Simulation summary

## amorphous SiO2 with an areal fluorine density of 4.1 atoms/nm², etch step (*O)SiF3 + CHF3(g) → *OCHF2 + SiF4(g) (CHF3 breaking the last Si-O back bond; once the site has reacted with 2 HF), at the Si atom initially coordinated to three F at 1.56, 1.57 and 1.57 Å and one O at 1.60 Å, breaking the 1.60 Å bond, 1.45 nm² supercell
HSE06-D3(BJ)//r2SCAN+rVV10 with a CCSD(T) cluster correction results
remark: not checked against measurements; one patch of a glass that a learned potential made; one site of one small amorphous model; the surface is metastable, as it has a lower form
adsorption energy E_ads before reaction (negative = exothermic): -0.25 eV
energy of the separated products relative to the separated reactants: 0.09 eV
reaction energy from separated reactants to adsorbed products: -0.17 eV